DFT results

Calculations on Pd(100)/NaCl(100) with r2SCAN+rVV10 with HSE06 band edges (remark: this method failed a lab check: a barrier's change between two metals on one substrate) yield an n-type Schottky barrier of 2.47 eV and a p-type Schottky barrier of 4.21 eV.

Calculations on Al(100)/AlSb(100), fit 2 with r2SCAN+rVV10 with HSE06 band edges (remark: this method failed a lab check: a barrier's change between two metals on one substrate) yield an n-type Schottky barrier of 1.10 eV and a p-type Schottky barrier of 0.457 eV.

Calculations on Fm-3m Pt(110) on Pnma SrTa2O6(100) with r2SCAN+rVV10 with HSE06 band edges (remark: this method failed a lab check: a barrier's change between two metals on one substrate) yield an n-type Schottky barrier of 1.55 eV and a p-type Schottky barrier of 3.26 eV.

With r2SCAN+rVV10 with HSE06 band edges, we obtain for TiTe2(0001)/CaTe(100) (remark: this method failed a lab check: a barrier's change between two metals on one substrate) an n-type Schottky barrier of 2.02 eV and a p-type Schottky barrier of 0.00321 eV.

With r2SCAN+rVV10 with HSE06 band edges, we obtain for Fm-3m Al(100) on I41/amd TiO2(101) (remark: this method failed a lab check: a barrier's change between two metals on one substrate) an n-type Schottky barrier of 0.116 eV and a p-type Schottky barrier of 3.48 eV.

Calculations on the Pt(111)–monolayer WSe2 interface with r2SCAN+rVV10 with HSE06 band edges (remark: this method failed a lab check: a barrier's change between two contacts, against spectra) yield an n-type Schottky barrier of 1.19 eV and a p-type Schottky barrier of 0.560 eV.

With r2SCAN+rVV10 with HSE06 band edges, we obtain for Ir(110)/AlN(11-20) (remark: this method failed a lab check: a barrier's change between two metals on one substrate) an n-type Schottky barrier of 3.14 eV and a p-type Schottky barrier of 2.51 eV.

Calculations on monolayer SnS on Mo(111) with r2SCAN+rVV10 with HSE06 band edges (remark: the sheet didn't stay whole; this method failed a lab check: a barrier's change between two contacts, against spectra) yield an n-type Schottky barrier of 0.638 eV and a p-type Schottky barrier of 1.50 eV.

With r2SCAN+rVV10 with HSE06 band edges, we obtain for CaTi2O4(001)/Si(110) (remark: this method failed a lab check: a barrier's change between two metals on one substrate) an n-type Schottky barrier of 0.720 eV and a p-type Schottky barrier of 0.396 eV.

Calculations on Sc(0001)/orthorhombic perovskite-structured LaScO3(100) with r2SCAN+rVV10 with HSE06 band edges yield an n-type Schottky barrier of 1.08 eV.

With r2SCAN+rVV10 with HSE06 band edges, we obtain for I4/mmm TiAl3(112) on P21/c HfO2(10-1) (remark: this method failed a lab check: a barrier's change between two metals on one substrate) an n-type Schottky barrier of 1.63 eV and a p-type Schottky barrier of 4.04 eV.

With r2SCAN+rVV10 with HSE06 band edges, we obtain for ThSe(100)/cubic C(111) (remark: this method failed a lab check: a barrier's change between two metals on one substrate) an n-type Schottky barrier of 3.86 eV and a p-type Schottky barrier of 1.44 eV.

Calculations on HfSi(001)/cubic C(111), fit 4 with r2SCAN+rVV10 with HSE06 band edges (remark: this method failed a lab check: a barrier's change between two metals on one substrate) yield an n-type Schottky barrier of 4.13 eV and a p-type Schottky barrier of 1.17 eV.

Calculations on Fm-3m Al(110) on P-3m1 La2O3(01-11) with r2SCAN+rVV10 with HSE06 band edges (remark: this method failed a lab check: a barrier's change between two metals on one substrate) yield an n-type Schottky barrier of 1.48 eV and a p-type Schottky barrier of 3.79 eV.

With r2SCAN+rVV10 with HSE06 band edges, we obtain for TiSi2(010) (Cmcm)/LiF(100) (remark: this method failed a lab check: a barrier's change between two metals on one substrate) an n-type Schottky barrier of 4.40 eV and a p-type Schottky barrier of 7.45 eV.

Calculations on YSb(100)/Ge(110), fit 2 with r2SCAN+rVV10 with HSE06 band edges (remark: this method failed a lab check: a barrier's change between two metals on one substrate) yield an n-type Schottky barrier of 0.660 eV and a p-type Schottky barrier of 0.0112 eV.

With r2SCAN+rVV10 with HSE06 band edges, we obtain for NiAl(110)/InGaO3(0001), fit 2 (remark: this method failed a lab check: a barrier's change between two metals on one substrate) an n-type Schottky barrier of -0.357 eV and a p-type Schottky barrier of 3.65 eV.

With r2SCAN+rVV10 with HSE06 band edges, we obtain for Ho(10-10)/KF(100) (remark: this method failed a lab check: a barrier's change between two metals on one substrate; 4f levels left out) an n-type Schottky barrier of 0.720 eV and a p-type Schottky barrier of 7.68 eV.

With r2SCAN+rVV10 with HSE06 band edges, we obtain for LuRh2(110)/DyNiSb(110) (remark: this method failed a lab check: a barrier's change between two metals on one substrate; 4f levels left out) an n-type Schottky barrier of 0.305 eV and a p-type Schottky barrier of 0.127 eV.

With r2SCAN+rVV10 with HSE06 band edges, we obtain for Cu3Ge(100)/ZnF2(100) (remark: this method failed a lab check: a barrier's change between two metals on one substrate) an n-type Schottky barrier of 1.62 eV and a p-type Schottky barrier of 4.54 eV.

Calculations on ZrSi2 on In2AsP(110) with r2SCAN with HSE06 band edges (remark: this method failed a lab check: a barrier's change between two contacts on one III–V crystal; this method failed a lab check: a barrier's change between two nitrides or other such compounds on Si or Ge) yield an n-type Schottky barrier of 0.189 eV and a p-type Schottky barrier of 0.562 eV.

Calculations on the Ti2CCl2–monolayer MoTe2 interface with r2SCAN+rVV10 with HSE06 band edges (remark: this method failed a lab check: a barrier's change between two contacts, against spectra) yield an n-type Schottky barrier of 0.845 eV and a p-type Schottky barrier of 0.531 eV.

With r2SCAN+rVV10 with HSE06 band edges, we obtain for Nb4O5(100)/cubic ZnS(110) (remark: this method failed a lab check: a barrier's change between two metals on one substrate) an n-type Schottky barrier of 1.43 eV and a p-type Schottky barrier of 1.98 eV.

With r2SCAN+rVV10 with HSE06 band edges, we obtain for TaB2(0001)/Ca5P3O12F(0001) (remark: this method failed a lab check: a barrier's change between two metals on one substrate) an n-type Schottky barrier of 3.27 eV and a p-type Schottky barrier of 4.27 eV.

Calculations on Lu(0001)/rhombohedral Al2O3(0001) with r2SCAN+rVV10 with HSE06 band edges (remark: this method failed a lab check: a barrier's change between two metals on one substrate) yield an n-type Schottky barrier of 2.94 eV and a p-type Schottky barrier of 5.25 eV.

Calculations on the ZrC/Cd2SeTe(001) contact with r2SCAN with HSE06 band edges (remark: this method failed a lab check: a barrier's change between two contacts on one III–V crystal; this method failed a lab check: a barrier's change between two nitrides or other such compounds on Si or Ge) yield an n-type Schottky barrier of 0.0851 eV and a p-type Schottky barrier of 1.01 eV.

With r2SCAN+rVV10 with HSE06 band edges, we obtain for Fm-3m Pt(110) on I-42m Ag2BaGeS4(100) (remark: this method failed a lab check: a barrier's change between two metals on one substrate) an n-type Schottky barrier of 1.27 eV and a p-type Schottky barrier of 0.360 eV.

With r2SCAN+rVV10 with HSE06 band edges, we obtain for P63/mmc Ti(0001) on Immm Li2PdO2(011) (remark: this method failed a lab check: a barrier's change between two metals on one substrate) an n-type Schottky barrier of 0.830 eV and a p-type Schottky barrier of 2.42 eV.

With r2SCAN+rVV10 with HSE06 band edges, we obtain for Pm-3m ScPt3(100) on P42/mmc PtS(112) (remark: this method failed a lab check: a barrier's change between two metals on one substrate) an n-type Schottky barrier of 0.685 eV and a p-type Schottky barrier of 0.882 eV.

With r2SCAN+rVV10 with HSE06 band edges, we obtain for NiAl(110)/AlN(10-10) (remark: this method failed a lab check: a barrier's change between two metals on one substrate) an n-type Schottky barrier of 2.91 eV and a p-type Schottky barrier of 2.74 eV.

Calculations on a-Al2Si2O7/4H-SiC with r2SCAN with hybrid band edges (remark: a learned potential made the glass; this method failed a lab check: barrier for electrons) yield a band offset CBM(insulator) − CBM(semiconductor) of 1.87 eV.

With r2SCAN+rVV10 with HSE06 band edges, we obtain for P-3m1 PdTe2(0001) on P63/mmc WSe2(0001) (remark: this method failed a lab check: a barrier's change between two metals on one substrate) an n-type Schottky barrier of 1.06 eV and a p-type Schottky barrier of 0.359 eV.